Compound & Symmetry & Case & Method & Result \\
\hline
ScLaS3 & Cmcm & lattice parameters set to LaYS3 values & r²SCAN & average nearest-neighbor distance 2.701 angstrom; mean distance d_avg of the 6 nearest atoms from the Sc site 2.666 angstrom \\
Nb3W2C5 & P-6m2 & lattice parameters set to W2Mo3C5 values & r²SCAN & average nearest-neighbor distance 2.176 angstrom; mean distance d_avg of the 6 nearest atoms from the Nb site 2.223 angstrom \\
MgZn3O4 & Pmmm & on the lattice of MgCd3O4 & r²SCAN & average nearest-neighbor distance 2.304 angstrom; mean distance d_avg of the 6 nearest atoms from the Zn site 2.314 angstrom \\
BiZrLaO6 & P312 & lattice parameters set to LaZrSbO6 values & r²SCAN & average nearest-neighbor distance 2.119 angstrom; mean distance d_avg of the 6 nearest atoms from the Bi site 2.081 angstrom \\
CuLaTe & P4/nmm & lattice parameters set to LaAuTe values & r²SCAN & average nearest-neighbor distance 3.197 angstrom; mean distance d_avg of the 8 nearest atoms from the Cu site 3.168 angstrom \\
gallium orthotantalate (GaTaO4) & Cmmm & +3% strain along [010], no Poisson relaxation & HSE & average nearest-neighbor distance 1.977 angstrom; shortest bond length from O to its first coordination sphere 1.966 angstrom; distance from O to its farthest first-shell neighbor 2.150 angstrom \\
SnGaSe3 & P-31m & +1.5% equibiaxial strain in (0001), other strain components zero & r2SCAN+D3(BJ) & average nearest-neighbor distance 2.588 angstrom; shortest bond length from Se to its first coordination sphere 2.568 angstrom; distance from Se to its farthest first-shell neighbor 2.669 angstrom \\
Ga2Sb4N3As3 & Pmm2 & lattice parameters set to Ga2Al4N3As3 values & r²SCAN & average nearest-neighbor distance 2.077 angstrom; average distance from the Sb site to its first coordination shell 2.037 angstrom \\